Calculated properties

r²SCAN predicts that MnPd4In (C2/m) has a 44 component of the elastic stiffness tensor in Voigt notation of 79.8 GPa, a 55 component of the elastic stiffness tensor in Voigt notation of 43.8 GPa, a 66 component of the elastic stiffness tensor in Voigt notation of 70.3 GPa, a 15 component of the elastic stiffness tensor in Voigt notation of 9.1 GPa, a 25 component of the elastic stiffness tensor in Voigt notation of 6.9 GPa and a 35 component of the elastic stiffness tensor in Voigt notation of -9.9 GPa.

HSE gives ordered Na<sub>1.5</sub>Li<sub>0.5</sub>ThS<sub>3</sub> (C2/m, No. 12) a calculated band gap of 3.74 eV.